RPBE gives diffusion of the pair of substitutional Cu and a vacancy on Ti sites along the Σ17 (410)[001] symmetric tilt grain boundary in rock-salt TiN (remark: not checked against measurements) an E_seg relative to the same defect in bulk TiN (negative = bound) of -1.53 eV.